First-principles data

VNbO<sub>5</sub> (#31) by LDA+U (remark: doubtful: it includes the strain energy of another functional's geometry) -> alloy formation enthalpy from the Pmmn parent compounds V<sub>2</sub>O<sub>5</sub> and Nb<sub>2</sub>O<sub>5</sub> 12.94 meV/atom